the dissociation of adsorbed Rh(cod)(Cp) into adsorbed Rh(cyclo[CH2CH2CHCHCH2CHCHCH])(Cp) and adsorbed H on Rh(100) (cod: 1,5-cyclooctadiene) was studied in harmonic transition-state theory on rev-vdW-DF2 (remark: this method missed its lab check on barriers; an adsorbate's ring lies on the surface, and has nearly left its metal), where its log10 of the site-normalized backward rate constant in s⁻¹ at unit coverages, 300 °C equals -11.9. Within HSE06 (partly with r2SCAN force constants) + T-matrix and Boltzmann transport, interstitial Zn in zinc-blende GaAs (F-43m) (charge +1, 1 unpaired electron, no free-carrier scattering, 1e20 defects/cm³) (remark: the same calculation in r2SCAN missed its lab check on dopants that give free carriers; the defect's scattering is probably a little low; leaves out scattering by the defect's spin or reorientation; from a small supercell, whose images affect the defect strongly) is found to have a lattice thermal conductivity κ_L at room temperature for a boundary mean free path of 20 nm of 5.70 W/(m K), a lattice thermal conductivity κ_L at room temperature for a boundary mean free path of 100 nm of 11.0 W/(m K) and a lattice thermal conductivity κ_L at room temperature for a boundary mean free path of 1000 nm of 18.8 W/(m K). A Zn atom (bonded to 4 O; 2.71 Å from the defect) at interstitial H (charge -1; as a hydroxyl; nearest metals Zn at 2.5 Å, Zn at 2.6 Å, Zn at 2.6 Å, Zn at 2.7 Å and In at 2.7 Å) in a-In-Zn-O (cation ratio In:Zn = 1:5) was studied in LAK on r2SCAN geometries (remark: such values missed their lab check; a learned potential made the glass; it may ionize in a larger cell; metals trap two of the electrons, and in HSE06 such forms are almost never as stable as charge +1; includes a lasting rearrangement of the glass), where its C_Q(⁶⁷Zn) equals 14.0 MHz. Within r2SCAN on HSE06 geometries, the (B_N + C_N) complex in hexagonal boron nitride (at the measured lattice, charge 0, spin 1/2, about C1 symmetry, nucleus: B with 2 N at 1.44 to 1.48 Å and 1 B at 1.76 Å, 1.76 Å from the atom with the most spin) (remark: in a test radical the isotropic part was over 25% off the all-electron value) is found to have an isotropic component of the boron-11 hyperfine interaction of 35.2 MHz and a ¹¹B anisotropic hyperfine constant b (A∥ = a + 2b) of 9.48 MHz. Within LAK with a full core hole on r2SCAN geometries, an O atom (of a hydroxyl; neighbours Ga at 1.85 Å (which has 4 O), Ga at 1.88 Å (4 O); H at 1.028 Å; 1.03 Å from the defect) at interstitial H (charge +1; as a hydroxyl; nearest metals Ga at 2.4 Å, Ga at 2.5 Å, Ga at 2.5 Å, Zn at 2.6 Å and Zn at 2.7 Å) in a-Ga-Zn-O (cation ratio Ga:Zn = 1:1) (broadening width 1 eV, energies corrected to reproduce the experimental peak in ZnO) (remark: such values missed their lab check; a learned potential made the glass) is found to have a photon energy at which the O K-edge absorption cross section first reaches 0.25 Mb of 534.27 eV, an O K-edge XAS intensity-weighted average energy (IWAE, 528–548 eV) of 539.76 eV, a photon energy of the 1st of 2 absorption maxima at the oxygen K edge of 535.7 eV and a position of the 2nd of 2 oxygen K-edge absorption peaks of 540.0 eV. Within DFT-r2SCAN, the (F_O + P_Si) complex in zircon (ZrSiO4) (charge 0, Cs symmetry, atom: the defect's P, with 3 O and 1 Si as neighbours) is found to have an on-site force constant along the stiffest axis (all other atoms fixed) of 58.3 eV/Å², an on-site force constant along the intermediate principal axis (all other atoms fixed) of 38.1 eV/Å² and an on-site force constant along the softest direction (all other atoms fixed) of 37.4 eV/Å². Within rev-vdW-DF2, the band of the C-H stretch of CH2 bonded to C and N (the 4th highest in wavenumber of 4 such; one mode per cell) at the reacting site after the step Si-H* + Hf(NEt2)4 → Si-Hf(NEt2)3* + HNEt2 on Si(100)-(2×1):H with one H bonded to each Si of every dimer (cell area 1.2 nm²) (remark: the product may have lower forms) is found to have a band position (harmonic approximation) of 2746 cm^-1. A Si atom (bonded to 4 O at 1.61 to 1.66 Å; bonded to the added O; 0.9 Å into the amorphous SiO2 from the interface) at interstitial O (charge -2; 0.3 Å into the amorphous SiO2 from the interface) in a stack of non-crystalline HfO2 layer over a non-crystalline SiO2 underlayer was studied in r2SCAN ΔSCF on HSE06 geometries (remark: atoms' shifts narrowly missed their lab check; one small model of the interface; includes a wider rearrangement of the stack; atoms move off their sites; the frozen core made Si's shifts 12% too large in test molecules), where its Si 2p binding energy shift relative to the average inside the defect-free amorphous SiO2 equals -0.42 eV. Within DFT-PBEsol, m-phase ZrO2 with P21/c symmetry (film constrained in plane to the (011) net of the polar phase, biaxially strained by -1%, in its own energetically favored orientation) (remark: not checked against measurements) is found to have an energy relative to the polar o-phase (Pca2_1) film of 5.0 meV per formula unit. gaseous SnH(OMe)3 (name: hydridotrimethoxotin) was studied in binary-encounter-Bethe (BEB) theory on G0W0 levels//ωB97X-D3(BJ) (remark: not checked against measurements), where its total ionization cross section at an incident electron energy of 100 eV equals 18.1 Å², its total ionization cross section at an incident electron energy of 200 eV equals 14.7 Å², its total ionization cross section at an incident electron energy of 500 eV equals 8.79 Å² and its total ionization cross section at an incident electron energy of 1000 eV equals 5.36 Å². substitutional Al on an Hf site near the amorphous HfO2/amorphous Al2O3 interface (6-coordinated site (all O) in amorphous HfO2, 1.1 Å away from interface 2) was studied in DFT-HSE06 (remark: one site in one model; a metastable level; this method missed its lab check), where its ε(0/-1) − E_VBM, a-HfO2 equals 1.06 eV, its energy from the 0/-1 transition level up to the amorphous HfO2 CBM equals 4.49 eV, its ε(0/-1) − E_VBM, a-Al2O3 equals 0.81 eV and its energy from the 0/-1 transition level up to the amorphous Al2O3 CBM equals 4.62 eV. A surface Hf atom (bonded to 6 O, and to N of the adsorbate; 1.4 Å below the adsorbate-free surface's top heavy atom) beside intact adsorbed trisilylamine on clean m-HfO2(-111) (adsorption density 0.76 nm⁻²) was studied in PBEsol ΔSCF on r2SCAN+rVV10 geometries (remark: its lab check passed, but had no case like this; its calibration, in a metal, may not carry over; at best metastable, as a reacted form is lower; less sure for a transition metal in a compound), where its binding energy E_b of the hafnium 4f7/2 level with respect to the vacuum level of the surface without adsorbates (calibrated to one measured line) equals 21.24 eV.